Simulation summary

HSE06 hybrid DFT gives Hf3MoN4 (Pmm2) (remark: doubtful: it includes the strain energy of another functional's geometry) a formation energy from the elements of -1.33 eV/atom.
r2SCAN meta-GGA gives Ag2Al2Se3S (C2) a formation energy from the elements of -0.79 eV/atom.
WC gives La2Co4Sb3As (Amm2) (remark: doubtful: it includes the strain energy of another functional's geometry) a formation energy from the elements of -0.48 eV/atom.
r2SCAN meta-GGA predicts that La2RuSe (P4/mmm) has a formation energy from the elements of -1.10 eV/atom.
DFT-LDA gives Nb4B2SnGe (P-6m2) a formation energy from the elements of -0.54 eV/atom.
DFT-LDA gives Mo3Ag (Pm-3n) (remark: doubtful: it includes the strain energy of another functional's geometry) a formation energy from the elements of 0.34 eV/atom.
r2SCAN meta-GGA predicts that NaMgLa2 (Pmm2) has a formation energy from the elements of 0.10 eV/atom.
r2SCAN meta-GGA predicts that MgIn2 (Cmmm) has a formation energy from the elements of -0.04 eV/atom.
PET-OMat-S (machine-learned potential) gives Fe2Rh4SnPb (Cmmm) a formation energy from the elements of -0.11 eV/atom.
PET-OMat-S (machine-learned potential) predicts that inverse Heusler Co2NiGa has a formation energy from the elements of -0.10 eV/atom.
optPBE-vdW predicts that Fe3PbSn2 (P6/mmm) (remark: not the ground state) has a formation energy from the elements of 0.14 eV/atom.
PET-MAD-S 1.6+D3(BJ) (machine-learned potential) predicts that AuPbAs (R3m) has a formation energy from the elements of 0.21 eV/atom.